First-principles data

CaSn2Sb (space group P4/mmm), -1.5% biaxial strain in the (001) plane
functional: PBEsol
lowest optical phonon frequency at Γ (imaginary shown as negative): 62.10 1/cm